Computed values

At the r²SCAN level, the L10 NiZn(110) surface in P4/mmm (9.6 Å film) shows a density of states within about 0.2 eV of the Fermi level of 0.417 states/eV per atom.
At the LDA level, the RuO2(100) surface in P42/mnm (11.2 Å film) shows a density of states within about 0.2 eV of the Fermi level of 0.591 states/eV per atom.
According to r2SCAN+rVV10, the WPSb(010) surface in Cmc21 (18.1 Å film) (remark: doubtful) has a density of states within about 0.2 eV of the Fermi level of 0.264 states/eV per atom.
At the GGA-PBEsol level, a manganese substitutional on molybdenum in MoB in C2/c (1 in 14) shows a density of states within about 0.4 eV of the Fermi level of 0.451 states/eV per atom, a spin polarisation near the Fermi level of 1.59 %, a net spin moment of the cell of 2.083 μB and a largest spin moment on one atom of 1.990 μB.
At the GGA-PBEsol level, the (110) surface of Cu2InAl3 in Fmm2 (6.5 Å film) shows a surface energy of 1.06 J/m².
At the revPBE level, the NaH(110) surface in Fm-3m (6.8 Å film) shows an ionization potential of 4.17 eV.
According to r²SCAN, HfTaN2 in P-6m2 has a volume of 11.0 Å³ per atom.
At the WC level, TiCrB4 in P6/mmm shows a density of states within about 0.4 eV of the Fermi level of 0.493 states/eV per atom, a spin polarisation near the Fermi level of 43.86 % and a largest spin moment on one atom of 1.344 μB.